compound	symmetry	case	theory	remark	net unpaired spin inside the atomic Voronoi polyhedron [electrons]
diamond cubic silicon	Fd-3m	(C_{Si}–F_{i}) defect complex, charge 0, spin 1/2, about Cs symmetry, nucleus: Si with 4 Si at 2.33 to 2.36 Å, 3.47 Å from the atom with the most spin, mean of 2 alike	DD-PBE0 on HSE06 geometries	this charge is never the stable one; probably depends on the cell's size	0.013
4H-SiC	P63mc	interstitial O, 4H polytype, charge -1, spin 1/2, about Cs symmetry, nucleus: Si with 4 C at 1.87 to 1.89 Å, 2.73 Å from the atom with the most spin, mean of 2 alike	r2SCAN on HSE06 geometries	this charge is never the stable one; probably depends on the cell's size	0.055